First-principles data

When PtS4Ta (space group P2/m) (at the lattice parameters of TaPtSe4) is calculated with LDA, the density of states within about 0.2 eV of the Fermi level is 0.520 states/eV per atom.
We ran r2SCAN+SOC on HfMnSb2 (space group P-3m1) and found that its density of states within about 0.2 eV of the Fermi level is 0.380 states/eV per atom, its largest spin moment on one atom is 4.016 μB and its largest orbital moment on one atom, in size is 0.023 μB.
When Mo5Nb2 (space group I4/mmm) (+1.6% axial strain along [110] at fixed cross-section) is calculated with r²SCAN, the density of states within about 0.2 eV of the Fermi level is 0.511 states/eV per atom, the energy relative to the unstrained cell is 4.621 meV/atom and the uniaxial stress, positive in tension is 5.551 GPa.
When HfAu4Zn (space group C2/m) is calculated with PBEsol, the density of states within about 0.2 eV of the Fermi level is 0.303 states/eV per atom, the shear modulus (Hill average) is 43.97 GPa, the Young's modulus (Hill average) is 120.7 GPa, the Poisson's ratio (Hill average) is 0.373, the longitudinal speed of sound in a polycrystal is 3.602 km/s and the transverse speed of sound in a polycrystal is 1.621 km/s.
We ran r²SCAN on Co4Ga5Rh (space group P4/mmm) (-0.5% uniaxial strain parallel to [001]) and found that its density of states within about 0.2 eV of the Fermi level is 0.391 states/eV per atom, its spin polarisation near the Fermi level is 34.43 % and its largest spin moment on one atom is 0.608 μB.
When CrIr7 (space group Fm-3m) ((111) biaxial strain, ε = +3%) is calculated with MS-PBEl, the density of states within about 0.2 eV of the Fermi level is 0.828 states/eV per atom, the spin polarisation near the Fermi level is 17.12 %, the largest spin moment on one atom is 2.519 μB, the energy relative to the unstrained cell is 57.39 meV/atom and the mean in-plane stress, positive in tension is 20.65 GPa.
We ran PBEsol on FeMn3Nb4 (space group Pmmm) ((010) biaxial strain, ε∥ = +1.6%, ε⊥ = 0) and found that its density of states within about 0.2 eV of the Fermi level is 0.646 states/eV per atom, its spin polarisation near the Fermi level is 44.61 %, its largest spin moment on one atom is 0.981 μB, its energy relative to the unstrained cell is 10.56 meV/atom and its mean in-plane stress, positive in tension is 7.690 GPa.
When Ca2GaIrO6 (space group C2/m) is calculated with BLYP, the density of states within about 0.2 eV of the Fermi level is 0.525 states/eV per atom, the spin polarisation near the Fermi level is -44.28 % and the largest spin moment on one atom is 0.900 μB.
We ran r²SCAN on CuGe3Sc2 (space group P-6m2) and found that its density of states within about 0.2 eV of the Fermi level is 0.405 states/eV per atom.
We ran r2SCAN+SOC on TaPd6Zn (space group P4/mmm) (at 9 GPa) (remark: doubtful) and found that its density of states within about 0.2 eV of the Fermi level is 0.354 states/eV per atom.
We ran PBEsol on Al6CuSb2 (space group P-62m) (remark: doubtful) and found that its density of states within about 0.2 eV of the Fermi level is 0.406 states/eV per atom.
When O5Ti4 (space group I4/m) ((100) biaxial strain, ε = -1%) is calculated with PBEsol, the density of states within about 0.2 eV of the Fermi level is 0.454 states/eV per atom, the energy relative to the unstrained cell is 2.106 meV/atom and the mean in-plane stress, positive in tension is -2.547 GPa.
When Cd2LaNi (space group Cmcm) (+1.5% axial strain along [010] at fixed cross-section) is calculated with r²SCAN, the density of states within about 0.2 eV of the Fermi level is 0.463 states/eV per atom, the energy relative to the unstrained cell is 1.482 meV/atom and the uniaxial stress, positive in tension is 1.778 GPa.
When niobium monoselenide (space group P-6m2) is calculated with PBEsol, the density of states within about 0.2 eV of the Fermi level is 0.669 states/eV per atom and the mean Fermi velocity is 5.158 10⁵ m/s.
We ran LDA (VWN) on B2Fe3 (space group P4/mbm) (at a pressure of 6 GPa) and found that its density of states within about 0.2 eV of the Fermi level is 0.882 states/eV per atom, its spin polarisation near the Fermi level is -24.32 % and its largest spin moment on one atom is 1.644 μB.
We ran PBEsol on UAsSe (space group P4/nmm) and found that its density of states within about 0.2 eV of the Fermi level is 1.893 states/eV per atom, its spin polarisation near the Fermi level is 85.62 % and its largest spin moment on one atom is 2.120 μB. When UAsSe (P4/nmm) is measured, the ordered moment is 1.36 μB (for U, neutron diffraction).